First-principles data

Ba1 Ga1 Sr2 in I4/mmm
functional: r2SCAN
remark: metallic, and in good metals electrons carry most of the heat
K/μ: 1.51
longitudinal sound velocity: 2.95 km/s
shear sound velocity: 1.75 km/s
average acoustic velocity: 1.94 km/s
characteristic Debye temperature Θ: 163 K
κ_min: 0.29 W/m-K

C1 Se4 Y5 in I4/mmm
functional: r2SCAN
electron occupation of the 4d subshell per yttrium atom: 2.1
electron occupation of the 2p subshell per carbon atom: 3.4
band center ε_2p − E_F of occupied C states: -1.98 eV
electron occupation of the 4p subshell per selenium atom: 4.6
band center ε_4p − E_F of occupied Se states: -4.92 eV

Na3LiTh2Se6 in C2/m
functional: r2SCAN+rVV10
formation enthalpy: -1.74 eV per atom

Fr1 O8 S2 V1 in P-3
functional: r2SCAN+U
theoretical E_gap: 1.56 eV

Mg4 Pt5 Ti1 in P4/mmm
functional: r2SCAN
width of the hyperbolic frequency range: 0.00 eV
mean imaginary part of the interband dielectric function from 800 to 2500 nm: 44

Cs1 S3 Sn1 Tl1 in P-1
functional: r2SCAN+rVV10 shifted to the HSE06 gap
589 nm refractive index along an indicatrix axis inclined at 4° to a: 2.31
refractive index n at 52° from [010] (λ = 589 nm): 2.44
refractive index n for 589 nm light polarised at 44° to the c axis: 2.53

Al1 Cu4 Ge3 Sr2 in P-4m2
functional: r2SCAN
plasma energy: 5.27 eV
rms Fermi velocity ⟨v_F²⟩^(1/2): 7.02 ×10⁵ m/s
ρ_0λ product: 12.9 ×10⁻¹⁶ Ω m²
minimum plasma energy ħω_p: 4.52 eV
largest principal plasma frequency: 5.60 eV
product of resistivity and electron mean free path along the most favourable axis: 11.3 ×10⁻¹⁶ Ω m²

Ir3 Mg1 Sb3 V2 in Cc
functional: r2SCAN
mean Bader charge on magnesium atoms: 1.63 e
mean Bader charge on vanadium atoms: 1.25 e
mean Bader charge on iridium atoms: -1.58 e
mean Bader charge on antimony atoms: 0.20 e